First-principles data

Q: What does r²SCAN give for a neutral vacant Mg site (VMg) in wurtzite MgTe (space group #186) (36-atom supercell, Te-rich conditions)?
A: The defect formation energy is 2.35 eV.

Q: What does r2SCAN+D3(BJ) give for a sheet of SiH (space group P-3m1) (3 layers)?
A: The calculated band gap E$_g$ is 2.34 eV.